{"compound": "intermetallic In4Ga5Sn", "space_group": "P4/nmm, tetragonal", "method": "r2SCAN", "imaginary dielectric function ε_2 (interband only) at 3 eV": 9.7, "imaginary dielectric function ε_2 (interband only) at 5 eV": 2.4}
{"compound": "intermetallic Sr2Pd4Ga3Bi", "space_group": "P-4m2, tetragonal", "method": "r2SCAN", "EFG tensor eigenvalue V_zz for Sr [×10²¹ V/m²]": -1.65, "η_Q(Sr)": 0.79, "unsigned quadrupole coupling constant (QCC) of Sr [MHz]": 12.2, "highest zero-field quadrupole resonance frequency of the Sr nuclei [MHz]": 1.92, "EFG tensor eigenvalue V_zz for Bi [×10²¹ V/m²]": -36.8, "η_Q(Bi)": 0.00}
{"compound": "NaRhGeO4", "space_group": "Imma, orthorhombic", "method": "HSE06", "theoretical E_g^dir [eV]": 3.71, "theoretical E_g^SOC [eV]": 3.44}
{"compound": "Cu2HfTeSeS", "space_group": "C2/m, monoclinic", "method": "r2SCAN shifted to the HSE06 gap", "index of refraction for b-polarized light (589 nm)": 3.25, "n(589 nm) nearly ⊥ bc": 3.30, "RI at 589 nm (3° from the c axis)": 3.70}
{"compound": "intermetallic BaSrPd2Zn2", "space_group": "P-3m1, trigonal", "method": "r2SCAN", "volume [Å³/atom]": 25.2}
{"compound": "C18H9N5", "space_group": "P-1", "method": "r2SCAN+rVV10", "average electron effective mass [m₀]": 13.00}
{"compound": "MnRhPd6", "space_group": "C2/m", "method": "r2SCAN", "μ_0M [T]": 0.25, "P(E_F) [%]": -50}
{"compound": "intermetallic Zr2PdCu", "space_group": "Amm2, orthorhombic", "method": "r2SCAN", "EFG tensor eigenvalue V_zz for Pd [×10²¹ V/m²]": 9.76, "η_Q(Pd)": 0.16, "unsigned quadrupole coupling constant (QCC) of Pd [MHz]": 156, "highest zero-field quadrupole resonance frequency of the Pd nuclei [MHz]": 46.5, "EFG tensor eigenvalue V_zz for Cu [×10²¹ V/m²]": 3.99, "η_Q(Cu)": 0.17}
{"compound": "C24H32CuN8O4S2", "space_group": "P-1, triclinic", "method": "r2SCAN+rVV10", "mean N Bader volume [Å3]": 13.7, "mean H Bader volume [Å3]": 5.9, "mean Cu Bader volume [Å3]": 9.6, "mean C Bader volume [Å3]": 9.0, "mean O Bader volume [Å3]": 16.3, "mean S Bader volume [Å3]": 32.2}
{"compound": "thallium tantalum vanadium oxide TlTaV2O8", "space_group": "Pnma, orthorhombic", "method": "r2SCAN", "EFG tensor eigenvalue V_zz for Tl [×10²¹ V/m²]": -5.73, "η_Q(Tl)": 0.94, "EFG tensor eigenvalue V_zz for Ta [×10²¹ V/m²]": -4.85, "η_Q(Ta)": 0.45, "unsigned quadrupole coupling constant (QCC) of Ta [MHz]": 372, "highest zero-field quadrupole resonance frequency of the Ta nuclei [MHz]": 78.0}
{"compound": "rubidium mercury telluride Rb2HgTe2", "space_group": "Ibam, orthorhombic", "method": "r2SCAN+rVV10", "energy separation between the two highest valence bands [eV]": 0.01}
{"compound": "intermetallic Ba8PtAg2", "space_group": "C2/m, monoclinic", "method": "r2SCAN", "number of electrons in occupied 5p states per Ba atom": 6.0, "occupied Ba 5p band centre relative to E_F [eV]": -14.64, "number of electrons in occupied 5d states per Pt atom": 9.5, "occupied Pt 5d band centre relative to E_F [eV]": -3.22, "number of electrons in occupied 4d states per Ag atom": 9.9, "occupied Ag 4d band centre relative to E_F [eV]": -5.03}
{"compound": "BaAg2SbCl8", "space_group": "P-1, triclinic", "method": "r2SCAN+rVV10", "average net Bader charge per Ag atom [e]": 0.70, "average net Bader charge per Ba atom [e]": 1.64, "average net Bader charge per Sb atom [e]": 1.82, "average net Bader charge per Cl atom [e]": -0.61}
{"compound": "rubidium rhodium neptunium selenide RbRhNpSe3", "space_group": "P21/m, monoclinic", "method": "r2SCAN+rVV10", "mean Rb Bader volume [Å3]": 27.4, "mean Rh Bader volume [Å3]": 19.1, "mean Np Bader volume [Å3]": 20.8, "mean Se Bader volume [Å3]": 33.5}
{"compound": "barium strontium oxide Ba2SrO3", "space_group": "Immm, orthorhombic", "method": "r2SCAN", "hole eff. mass (b direction) [m₀]": 0.37, "hole effective mass along a [m₀]": 12, "hole effective mass along c [m₀]": 35}
{"compound": "intermetallic HfV4Mo5", "space_group": "P4/mmm, tetragonal", "method": "r2SCAN", "volume [Å³/atom]": 15.1}
{"compound": "EuNi5In", "space_group": "R-3m", "method": "r2SCAN", "resistivity–mean free path product along the worst axis [×10⁻¹⁶ Ω m²]": 23.2, "transport spin polarization [%]": -28}
{"compound": "intermetallic ZrPd9Ag2", "space_group": "P4/mmm, tetragonal", "method": "r2SCAN", "remark": "metallic, and in good metals electrons carry most of the heat", "Pugh's ductility index (B/G)": 3.13, "v_l [km/s]": 4.58, "transverse acoustic velocity [km/s]": 2.17, "mean acoustic wave velocity [km/s]": 2.44, "Debye temperature [K]": 290, "κ_L,min [W/m·K]": 0.79}
{"compound": "Ba3Nb2O2(PO4)4", "space_group": "P-1, triclinic", "method": "HSE06", "theoretical band gap [eV]": 4.90}
{"compound": "Ba4AsNI2", "space_group": "P2/m, monoclinic", "method": "r2SCAN+rVV10 shifted to the HSE06 gap", "theoretical E_onset − E_g [eV]": 0.16, "direct absorption edge (α = 10 μm⁻¹) [eV]": 2.56, "direct-transition absorption coefficient α(589 nm) [per μm]": 3.3, "ideal PCE at 0.5 μm absorber thickness (direct transitions only) [%]": 25.1}
{"compound": "intermetallic Pt3Sn4", "space_group": "R-3m, rhombohedral", "method": "r2SCAN", "wavelength of the dip in R(λ) [nm]": 530, "dip reflectivity R_dip [%]": 52}
{"compound": "BaIrIn4", "space_group": "Pmma", "method": "r2SCAN", "barium 5d density of states at the Fermi energy per eV per barium atom": 0.26, "iridium 5d density of states at the Fermi energy per eV per iridium atom": 0.29, "indium 5s density of states at the Fermi energy per eV per indium atom": 0.032, "indium 5p density of states at the Fermi energy per eV per indium atom": 0.25}
{"compound": "intermetallic CuAu6In2", "space_group": "P42/mnm, tetragonal", "method": "r2SCAN", "mean Cu Bader volume [Å3]": 12.3, "mean Au Bader volume [Å3]": 19.4, "mean In Bader volume [Å3]": 15.1}
{"compound": "yttrium bismuth tungsten oxide YBi2WO8", "space_group": "Cmmm, orthorhombic", "method": "r2SCAN", "number of electrons in occupied 5d states per W atom": 3.0, "occupied W 5d band centre relative to E_F [eV]": -5.15, "number of electrons in occupied 2p states per O atom": 4.9, "occupied O 2p band centre relative to E_F [eV]": -3.29}